First-principles data

crystal & functional & remark & electron work function [eV] \\
\hline
single pseudomorphic atomic layer of Pd on Cu(111) & RPBE & the added element's arrangement is assumed & 4.93 \\